Calculated properties

Rb3KZn2Ge2 (space group Pm), Sr dopant on a Rb site (site 3 of 3), 1 in 12 / r2SCAN+rVV10 (remark: doubtful) / net μ_spin per cell: 0.254 Bohr magnetons / largest local magnetic moment (spin contribution): 0.015 Bohr magnetons
post-perovskite NaZnF3 (space group Cmcm), neutral Zn on the Na site, 30-atom cell / PBEsol+SOC (remark: doubtful) / net μ_spin per cell: 0.481 Bohr magnetons / largest local magnetic moment (spin contribution): 0.172 Bohr magnetons / largest magnitude of the atomic orbital moment μ_L: 0.000 Bohr magnetons
ordered Ga0.25Al0.75P (space group Amm2), neutral P monovacancy (next to 4 Al), 32-atom cell / r²SCAN / net μ_spin per cell: 0.999 Bohr magnetons / largest local magnetic moment (spin contribution): 0.080 Bohr magnetons
ZrNb3O6 (space group R-3), W substituting for Nb, 1 in 12 / r2SCAN+D3(BJ)-ATM / net μ_spin per cell: 1 Bohr magnetons / largest local magnetic moment (spin contribution): 0.314 Bohr magnetons
CsLaTe2 (space group R3m), Bi substituting for Te (site 1 of 2), 1 in 14 / r2SCAN+D4 / net μ_spin per cell: 1 Bohr magnetons / largest local magnetic moment (spin contribution): 0.481 Bohr magnetons
Fe3Te8 (space group R-3), Ni dopant on a Fe site, 1 in 9 / HSE12 / net μ_spin per cell: 11.94 Bohr magnetons / largest local magnetic moment (spin contribution): 2.248 Bohr magnetons
MgCoCrS4 (space group Imma), Nb dopant on a Cr site, 1 in 4 / r2SCAN+rVV10 (remark: doubtful: the moment doesn't fit the electron count, so bands are partly filled on this k-mesh) / net μ_spin per cell: 10.78 Bohr magnetons / largest local magnetic moment (spin contribution): 2.857 Bohr magnetons
CuRhSnSe4 (space group Imma), Ti dopant on a Rh site, 1 in 4 / vdW-DF-cx (remark: doubtful: the moment doesn't fit the electron count, so bands are partly filled on this k-mesh) / net μ_spin per cell: 0.667 Bohr magnetons / largest local magnetic moment (spin contribution): 0.605 Bohr magnetons
Li2HfBr6 (space group P-31m), neutral Li monovacancy, 27-atom cell / optB88-vdW / net μ_spin per cell: 0.917 Bohr magnetons / largest local magnetic moment (spin contribution): 0.121 Bohr magnetons
Na3BS3 (space group C2/c), P dopant on a S site (site 2 of 2), 1 in 12 / GGA-PBEsol / net μ_spin per cell: 1 Bohr magnetons / largest local magnetic moment (spin contribution): 0.244 Bohr magnetons
ordered In0.5Sc0.5N (space group Pmc2_1), neutral Sc monovacancy, 32-atom cell / r²SCAN / net μ_spin per cell: 3 Bohr magnetons
FrAuSe (space group Cmcm), Hg dopant on an Au site, 12.5% Hg / TM / net μ_spin per cell: 1 Bohr magnetons / largest local magnetic moment (spin contribution): 0.197 Bohr magnetons
ε-Fe5Al8, Os dopant on a Fe site (13-fold site), 1 in 10 / AM05 (remark: doubtful) / net μ_spin per cell: 14.34 Bohr magnetons
MgCd2Te3 (space group P3m1), Sb dopant on a Te site (site 5 of 6), 1 in 18 / B3LYP (remark: doubtful) / net μ_spin per cell: 0.000 Bohr magnetons / largest local magnetic moment (spin contribution): 0.003 Bohr magnetons
wurtzite InAs (space group P63mc), Ta substituting for In, 4.17% Ta / GGA-PBEsol (remark: doubtful: the moment doesn't fit the electron count, so bands are partly filled on this k-mesh) / net μ_spin per cell: 1.75 Bohr magnetons / largest local magnetic moment (spin contribution): 0.768 Bohr magnetons
Rb4IrO4 (space group I4/m), neutral interstitial O, 36-atom cell / r²SCAN (remark: not the ground state; doubtful) / net μ_spin per cell: 12 Bohr magnetons / largest local magnetic moment (spin contribution): 1.374 Bohr magnetons
Pb2ZrTiO6 (space group Pmm2), F dopant on an O site (next to 2 Ti), 16.7% F / GGA-PBEsol / net μ_spin per cell: 0.937 Bohr magnetons / largest local magnetic moment (spin contribution): 0.757 Bohr magnetons
Sc2Se2Te (space group Immm), Sb dopant on a Te site, 1 in 9 / r2SCAN+rVV10 / net μ_spin per cell: 1 Bohr magnetons / largest local magnetic moment (spin contribution): 0.428 Bohr magnetons
MgAl2O4 (space group Cmcm), P dopant on an O site (next to 2 Al and 2 Mg), 1 in 40 / r2SCAN+D3(BJ) / net μ_spin per cell: 1 Bohr magnetons / largest local magnetic moment (spin contribution): 0.407 Bohr magnetons
CuIn5S4Se4 (space group P-42m), neutral Se on the In site (next to 4 Se), 28-atom cell / r2SCAN+D3(BJ)-ATM (remark: doubtful) / net μ_spin per cell: 0.333 Bohr magnetons / largest local magnetic moment (spin contribution): 0.059 Bohr magnetons
tetragonal GeS2 (space group I-42d), neutral H interstitial defect, 30-atom cell / optB88-vdW / net μ_spin per cell: 0.999 Bohr magnetons / largest local magnetic moment (spin contribution): 0.158 Bohr magnetons
monoclinic InVO4 (space group C2/m), P substituting for O (site 1 of 5), 1 in 32 / GGA-PBEsol / net μ_spin per cell: 1 Bohr magnetons / largest local magnetic moment (spin contribution): 0.315 Bohr magnetons
Cu2MnSiS4 (space group I-42m), In dopant on a Si site, 1 in 5 / vdW-DF2 / net μ_spin per cell: 24 Bohr magnetons / largest local magnetic moment (spin contribution): 4.156 Bohr magnetons
Sn3PtS4Se4 (space group P3m1), neutral Pt vacancy, 48-atom cell / GGA-PBEsol (remark: doubtful: the moment doesn't fit the electron count, so bands are partly filled on this k-mesh) / net μ_spin per cell: 1.08 Bohr magnetons / largest local magnetic moment (spin contribution): 0.141 Bohr magnetons
Ca3NbN3 (space group Cmcm), O dopant on a N site (6-fold site), 1 in 12 / AM05 (remark: doubtful) / net μ_spin per cell: 0.011 Bohr magnetons / largest local magnetic moment (spin contribution): 0.001 Bohr magnetons
Al3As2Sb (space group P6_3mc), neutral Al monovacancy (next to 4 As), 48-atom cell / TPSS (remark: doubtful: the moment doesn't fit the electron count, so bands are partly filled on this k-mesh) / net μ_spin per cell: 0.778 Bohr magnetons / largest local magnetic moment (spin contribution): 0.187 Bohr magnetons
Cu3VS4 (space group I-42m), neutral vanadium monovacancy, 32-atom cell / revTPSS (remark: doubtful: the moment doesn't fit the electron count, so bands are partly filled on this k-mesh) / net μ_spin per cell: 0.565 Bohr magnetons / largest local magnetic moment (spin contribution): 0.029 Bohr magnetons
RbSiH3 (space group P2_1/m), neutral H monovacancy (site 1 of 2), 30-atom cell / TASK / net μ_spin per cell: 0.998 Bohr magnetons / largest local magnetic moment (spin contribution): 0.287 Bohr magnetons
GeSe2 (space group Fdd2), Sc dopant on a Ge site (site 1 of 2), 1 in 12 / DD-RSH-CAM (remark: doubtful) / net μ_spin per cell: 1 Bohr magnetons
LaScNiS3 (space group P21/m), P substituting for S (4-fold site), 1 in 12 / HSE (remark: doubtful) / net μ_spin per cell: 0.500 Bohr magnetons / largest local magnetic moment (spin contribution): 0.817 Bohr magnetons
Rb2LiLuCl6 (space group Fm-3m), Se dopant on a Cl site, 16.7% Se / optB88-vdW / net μ_spin per cell: 1 Bohr magnetons / largest local magnetic moment (spin contribution): 0.749 Bohr magnetons
SrB2S4 (space group P2/m), As dopant on a S site (site 1 of 2), 1 in 16 / r²SCAN / net μ_spin per cell: 1 Bohr magnetons / largest local magnetic moment (spin contribution): 0.352 Bohr magnetons